{"formula": "Ni2B", "sg": "I4/mcm", "xc": "r2SCAN", "r2SCAN-calculated adhesion work W_adh at the interface with MgO(001) [J/m²]": 0.80, "W_ad/W_coh on MgO(001) (r2SCAN)": 0.15}
{"formula": "tetragonal WSi2", "xc": "r2SCAN", "rigidity modulus [GPa]": 208, "elastic modulus (E) [GPa]": 482, "expt.": "shear modulus = 204 GPa, Young's modulus = 468 GPa"}
{"formula": "2D heterostructure PbI2/PtO2", "xc": "HSE06 with r2SCAN's spin-orbit shift", "computed band gap E_g of the bottom layer [eV]": 3.43, "computed band gap E_g of the top layer [eV]": 2.54}
{"formula": "P6/mmm YbSi2(10-11) on Pnma Sb2S3(100)", "xc": "r2SCAN+rVV10", "minimum interfacial distance [Å]": 2.86, "interfacial dipole [eV]": -0.0552}
{"formula": "SnSe(100) (Pnma) on a trigonal SiO2(10-10) substrate", "xc": "r2SCAN+rVV10", "work of separation [J/m²]": 0.774, "minimum interfacial distance [Å]": 2.05, "interfacial dipole [eV]": -0.956}
{"formula": "R-3m RbLuSe2(0001) on I-42d AgInS2(101)", "xc": "r2SCAN+rVV10 with HSE06 band edges", "ΔE_v (film relative to the substrate) [eV]": 1.50, "ΔE_c (film relative to the substrate) [eV]": 2.70}
{"formula": "P-3m1 MgI2(0001) on Cmcm KCuO2(110)", "xc": "r2SCAN+rVV10 with HSE06 band edges", "ΔE_v (film relative to the substrate) [eV]": -1.16, "ΔE_c (film relative to the substrate) [eV]": 0.0371}
{"formula": "trigonal Ta2C(0001) on an orthorhombic LaGaO3(110) substrate", "xc": "r2SCAN+rVV10", "remark": "this method failed a lab check: work of separation", "work of separation [J/m²]": 2.73}
{"formula": "hexagonal WS2(0001) on an orthorhombic Al4CO4(010) substrate", "xc": "r2SCAN+rVV10", "work of separation [J/m²]": 0.241, "minimum interfacial distance [Å]": 2.99, "interfacial dipole [eV]": 0.0860}
{"formula": "cubic YPd3(110) on a cubic ScPt(110) substrate", "xc": "r2SCAN+rVV10", "work of separation [J/m²]": 3.37, "minimum interfacial distance [Å]": 2.49, "contact potential V_c [eV]": 0.748}
{"formula": "P63/mmc Er(10-10) on I4/mmm Ba2ZrS4(001), fit 2", "xc": "r2SCAN+rVV10 with HSE06 band edges", "remark": "this method failed a lab check: a barrier's change between two metals on one substrate; 4f levels left out", "n-type SBH [eV]": -1.34, "p-type SBH [eV]": 2.70}
{"formula": "rhombohedral CdCN2(01-12) on a tetragonal BaO2(001) substrate", "xc": "r2SCAN+rVV10", "work of separation [J/m²]": 0.495, "minimum interfacial distance [Å]": 2.67, "interfacial dipole [eV]": 0.426}
{"formula": "orthorhombic Hf4C3O", "sg": "Cmmm", "xc": "r2SCAN", "total magnetic moment per atom [μB per atom]": 0.00}
{"formula": "double perovskite Ba2NiMoO6", "case": "(111) surface plane", "xc": "r2SCAN+U", "remark": "may be polar", "specific surface energy [J/m²]": 1.55}
{"formula": "film of monoclinic CuAl(11-2) on tetragonal CuAlSe2(101)", "xc": "r2SCAN+rVV10 with HSE06 band edges", "remark": "this method failed a lab check: a barrier's change between two metals on one substrate", "n-type SBH [eV]": 0.935, "p-type SBH [eV]": 1.37}
{"formula": "tetragonal CaZrSb", "sg": "P4/nmm", "xc": "r2SCAN", "bulk elastic modulus [GPa]": 64}
{"formula": "Si/Si0.71875Ge0.15625Sn0.125 on Si(001)", "xc": "HSE06 + spin-orbit coupling", "ΔE_c (second layer relative to the first layer) [eV]": 0.0153, "ΔE_v (first layer relative to the second layer) [eV]": -0.611, "computed band gap E_g of the first layer [eV]": 1.12, "computed band gap E_g of the second layer [eV]": 0.527}
{"formula": "a-Nb0.9Si0.1O2.45/4H-SiC heterojunction", "xc": "r2SCAN with hybrid band edges", "remark": "a learned potential made the glass; this method failed a lab check: barrier for electrons", "conduction band offset (insulator minus the semiconductor) [eV]": -0.428}
{"formula": "orthorhombic SrZnO2(001) on a CaFe2O4-type SrY2O4(100) substrate, lattice match 2", "xc": "r2SCAN+rVV10", "work of separation [J/m²]": 0.876, "minimum interfacial distance [Å]": 1.96, "interfacial dipole [eV]": 1.06}
{"formula": "Pm-3m LaPd3(110) on P21/c Co2Al9(001)", "xc": "r2SCAN+rVV10", "work of separation [J/m²]": 3.68, "minimum interfacial distance [Å]": 2.42, "contact potential V_c [eV]": -0.253}
{"formula": "orthorhombic Nb2C(100) on a hexagonal La(0001) substrate", "xc": "r2SCAN+rVV10", "work of separation [J/m²]": 2.84, "minimum interfacial distance [Å]": 2.66, "contact potential V_c [eV]": 0.206}
{"formula": "cubic Nb6FePt", "sg": "Pm-3", "xc": "r2SCAN+rVV10", "maximum on-site magnetic moment [μB]": 2.61, "saturation magnetic polarisation J_s [T]": 0.00, "absolute DOS spin polarization at E_F [%]": 0.00, "FM stabilisation energy against the most favourable competing order [meV per magnetic atom]": -112}
{"formula": "interface of β-Ga2O3 with β-Al0.5In0.5GaO3 (substrate: β-Al0.25Ga1.75O3(010))", "xc": "a dielectric-dependent hybrid + spin-orbit coupling", "ΔE_c (second layer relative to the first layer) [eV]": -0.145, "computed band gap E_g of the first layer [eV]": 5.11, "computed band gap E_g of the second layer [eV]": 4.69}
{"formula": "Mo0.25W0.75Te2 on SnS", "xc": "r2SCAN+rVV10 with HSE06 band edges", "remark": "this method failed a lab check: barrier for holes", "ΔE_v (bottom layer relative to the top layer) [eV]": -0.255}